Computed values

We ran r2SCAN on cubic AgAlCaLa [F4̄3m] and found that its small-sphere absorption in water over the 400–700 nm range is 26 μm²/μm³ and its small-sphere absorption in water over the 700–1350 nm range is 7.4 μm²/μm³.